Calculated properties

Formula  System  Theory  Remark  Result
bare Si(100) in the p(2×2) buckled-dimer reconstruction  N atom (bonded to 2 C and Ti; one of 2 alike) of intact adsorbed Ti(NMe2)4, coverage 0.85 per nm²  r2SCAN+rVV10  partly dissociated, with a bond stretched by over 18%  shortest bond length N-C 1.45 Å; longest bond length N-C 1.46 Å; bond length N-Ti 1.93 Å; height above the adsorbate-free surface's top heavy atom 3.3 Å
amorphous SiO2 with 4.1 OH per nm²  N atom (bonded to 2 C and Hf, and to Si of the surface) of intact adsorbed Hf(NEtMe)4, coverage 0.69 per nm²  r2SCAN+rVV10  one small patch, and a learned potential made the glass; the surface is metastable, as it has a lower form; at best metastable, as a reacted form is lower  shortest bond length N-C 1.49 Å; longest bond length N-C 1.50 Å; bond length N-Hf 2.29 Å; bond length N-Si (to the surface) 1.86 Å; height above the adsorbate-free surface's top heavy atom 0.4 Å
Mo(110), with half a layer of O in threefold hollows (2×1)  N atom (bonded to 2 C and Zr, and to Mo of the surface; one of 3 alike) of intact adsorbed ZrCp(NMe2)3, coverage 0.89 per nm²  r2SCAN+rVV10  at best metastable, as a reacted form is lower  shortest bond length N-C 1.46 Å; longest bond length N-C 1.47 Å; bond length N-Zr 2.40 Å; bond length N-Mo (to the surface) 2.41 Å; height above the adsorbate-free surface's top heavy atom 1.3 Å
adsorbate-free Ru (0001) facet  N atom (bonded to 2 C and Hf, and to Ru of the surface; one of 3 alike) of intact adsorbed Hf(NMe2)4, coverage 0.99 per nm²  r2SCAN+rVV10  -  shortest bond length N-C 1.46 Å; longest bond length N-C 1.47 Å; bond length N-Hf 2.14 Å; bond length N-Ru (to the surface) 2.22 Å; height above the adsorbate-free surface's top heavy atom 2.3 Å